| formula | symmetry | method | mean electron mass [m_e] |
|---|---|---|---|
| CdIn$_2$GeO$_6$ | R$\bar{3}$ | DFT (LDA) | 0.18 |